Computed values

HSE run on polar orthorhombic Hf0.5Zr0.5O2 (space group Pca2_1) with 6.25% of the cations replaced by La and 3.12% of the anions replaced by H, at zero stress, single quasirandom Hf15Zr15La2O62H2 supercell without domain walls, tensor axes: 1 long axis, 3 along P (P = 0 in fluorite) (remark: not checked against measurements) finished: elastic constant C11 = 333 GPa, elastic constant C22 = 384 GPa, elastic constant C33 = 378 GPa, elastic constant C23 = 128 GPa, elastic constant C13 = 97 GPa, elastic constant C12 = 130 GPa
r2SCAN+rVV10 run on freestanding Hf0.5Zr0.5O2 membrane with (-111) faces and 6 cation layers, derived from the monoclinic P21/c polymorph, In-doped on Hf sites, 2 In and 1 O vacancy per 44 Å² cell, Hf and Zr alternating by plane, bare, dopants in the second cation layer (remark: not checked against measurements; includes a move of the O vacancy to the surface) finished: solution energy per In, taking up bixbyite In2O3 and giving off monoclinic HfO2 = 0.711 eV per In, change in vacuum-level offset upon doping (face nearer the dopants minus far face) = -0.74 eV
CCSD(T) with measured sublimation enthalpies run on the reaction Ir(cod)Cp(g) + 1/2 CH3OH(g) → Ir(s) + cod(g) + CpH(g) + 1/2 HCHO(g), cod: 1,5-cyclooctadiene finished: enthalpy change of the reaction at 298 K = 0.89 eV
RPBE//r2SCAN+rVV10 run on reconstructed SiO2 (α-cristobalite) (101) with NH2, after adsorbing 0.6 HF per nm², reaction HF(g) → HF(surface, split or whole), 1.63 nm^2 surface supercell (remark: not checked against measurements; the surface is metastable, as it has a lower form) finished: avg. reaction energy, zero to current coverage = -1.04 eV
r2SCAN+rVV10 run on initially bare Si0.5Ge0.5(100)-p(2×2) with buckled dimers after adsorption of 13.1 H per nm², 1.23 nm^2 surface supercell (remark: a rebuilt layer, which a real surface needn't reach; from a provisional projection; one random arrangement of the alloy) finished: mean ICOHP of the intact back bonds to Ge, Si before the modification (surface Ge bonded to 1 H of the added atoms) = -4.79 eV, mean ICOHP of the intact back bonds to Ge, Si after the modification (surface Ge bonded to 1 H of the added atoms) = -5.35 eV
DD-PBE0 on HSE06 geometries run on wurtzite AlN (P63mc), Ga on Al's site next to a vacancy of N, charge 0, spin 1/2, about C1 symmetry, nucleus: N with 3 Al at 1.86 to 1.88 Å and 1 Ga at 1.97 Å, 1.97 Å from the atom with the most spin finished: isotropic ¹⁴N hfcc = 18.7 MHz, nitrogen-14 anisotropic hyperfine parameter (A∥ − a)/2 = 2.36 MHz, C_Q(¹⁴N) = 1.05 MHz, spin density integrated over the atom's Voronoi cell = 0.050 electrons
GGA-PBEsol run on Ti_Si at the Σ11 (113)[1-10] symmetric tilt grain boundary in CaF2-type NiSi2, 0.72 nm² per solute atom (remark: not checked against measurements; the cut leaves faces that lie above the crystal's plain ones) finished: Rice-Wang strengthening energy per solute atom (positive = strengthening, negative = embrittling), solute left at its as-cleaved site = 2.03 eV
PBEsol on r2SCAN geometries run on Y_i in amorphous TaC, largest-void insertion with ionic relaxation, mean of the per-site values (remark: the same calculation in r2SCAN missed its lab check; a learned potential made the glass; an estimate, as the glass settled further at some sites; the glass settled further at some sites; other atoms move most in some hops; single hops understate the barrier to diffusion) finished: saddle-point energy of the lowest-barrier hop relative to bulk Y = 1.12 eV